Calculated properties

## ferroelectric orthorhombic hafnium dioxide, substitutional titanium impurity at the hafnium site complexed with an oxygen self-interstitial (Ti_Hf–O_i), charge +1, spin 1/2, about C1 symmetry, nucleus: O with 1 O at 1.31 Å, 1 Ti at 2.05 Å and 1 Hf at 2.25 Å, part of the defect, 1.31 Å from the atom with the most spin
r2SCAN on HSE06 geometries results
remark: this charge is never the stable one; the electron may be partly the host's own
quadrupolar coupling constant χ of oxygen-17: -13.7 MHz
∫(ρ↑ − ρ↓) dV over the atom's Voronoi cell: 0.351 electrons